DFT results

Within r2SCAN ΔSCF, a strontium–fluorine defect pair (Sr_Hf–F_i) in monoclinic HfO2 (charge -3, atom: Sr with 7 O at 2.31 to 2.52 Å and 1 F at 2.48 Å, part of the defect) (remark: such values missed their lab check, which had only other elements) is found to have a ΔE_B(Sr 3d) relative to Sr_Hf (q = -2) of 0.10 eV, an initial-state contribution to the Sr 3d core-level shift relative to substitutional Sr on the Hf site in charge state -2 of 0.09 eV and a final-state relaxation contribution to the Sr 3d BE shift (reference: Sr on the Hf sublattice at charge -2) of 0.01 eV.